| Crystal | System | Theory | Remark | Passivation reaction energy (negative if exothermic) exchanging atoms with H2 molecules (Fermi level at mid-gap of amorphous InGaZnO4) [eV] |
|---|---|---|---|---|
| an O vacancy with added H near the interface of amorphous SiO2 on amorphous InGaZnO4 | 6.3 Å into the amorphous InGaZnO4 from interface 2 | HISS | one site in one model; an unsure charge correction; a lower structure may be missing; the passivant doesn't stay bonded at the defect; not checked against measurements | -2.03 |